Calculated properties

* HgZnS2 in P3m1, (11-20) surface, 6.0 Å film: HSE06@PBE calculated VBM–CBM gap 2.70 eV
* CdAs (010) in Pbca, No. 61, 7.8 Å film: DFT-PBEsol calculated VBM–CBM gap 0.67 eV
* CaCdS2O8 (010) in Amm2, No. 38, 10.4 Å film: HSE06@PBE calculated VBM–CBM gap 5.57 eV
* WMoSi4 (100) in Cmmm, No. 65, 9.1 Å film: DFT-PBEsol calculated VBM–CBM gap 0.00 eV
* Ag4Br3Cl in Pm-3m, No. 221: DFT (LDA) calculated VBM–CBM gap 0.23 eV
* CuGaBr4 in P2/m, No. 10, freestanding sheet, 2 layers: DFT (r2SCAN) calculated VBM–CBM gap 0.47 eV
* beta-Ge3N4: HSE06+D3(BJ)-ATM calculated VBM–CBM gap 3.71 eV
* Co2Pd, (001) film, about 12 Å thick ({110} on the underlying cubic axes), with Fe for the outermost Co: DFT-PBEsol calculated VBM–CBM gap 0.00 eV
* Ga2NP (11-20) in R3m, No. 160, 7.1 Å film: DFT-PBE calculated VBM–CBM gap 0.96 eV
* CoAl in P63/mmc: DFT-PBEsol calculated VBM–CBM gap 0.00 eV; vs experiment: CoAl (Pm-3m): band gap 0 eV (metallic, no gap)
* K2ClI in P4/mmm, No. 123: HSE03 calculated VBM–CBM gap 5.18 eV
* Mo: DFT (r2SCAN) calculated VBM–CBM gap 0.00 eV; vs experiment: band gap 0 eV (a metal, no gap)
* CoCu2 (0001) in P-3m1, No. 164, 19.0 Å film: DFT-PBEsol calculated VBM–CBM gap 0.00 eV
* SnGeS2 in Pmc21, sheet, 4 layers: DFT-PBE calculated VBM–CBM gap 0.40 eV
* As2Se3 in C2/m, No. 12, freestanding sheet, 2 layers: GLLB-SC (remark: doubtful: the k-points may have missed a band edge, or a crossing of bands) calculated VBM–CBM gap 1.39 eV; vs experiment: bulk As2Se3 (amorphous): optical gap 1.77 eV
* RuSeTe in Pmn21: hybrid DFT (HSE06) calculated VBM–CBM gap 1.33 eV
* HfZrO4 in Pc, No. 7: WC calculated VBM–CBM gap 3.73 eV
* SiGeO4 in C222_1, No. 20: hybrid DFT (HSE06) calculated VBM–CBM gap 6.15 eV
* Hf2GeSi3 in C2, (100) surface, 8.8 Å film: DFT-PBEsol calculated VBM–CBM gap 0.00 eV
* AuCuInSn in P3m1, No. 156: DFT-PBEsol calculated VBM–CBM gap 0.00 eV
* Ga4PN3 in P-43m, No. 215: DFT (LDA) calculated VBM–CBM gap 0.00 eV
* rock-salt AgCl in Fm-3m, (001) surface, 21.8 Å film: DFT (r2SCAN) calculated VBM–CBM gap 1.47 eV; vs experiment: bulk AgCl (rock-salt, Fm-3m): band gap 3.2 eV (300 K, indirect)
* B1 LiCl: DFT (r2SCAN) calculated VBM–CBM gap 7.26 eV; vs experiment: band gap 9.4 eV (NaCl structure)
* Hf2ZrC3 (010) in Immm, No. 71, 6.9 Å film: DFT-PBEsol calculated VBM–CBM gap 0.00 eV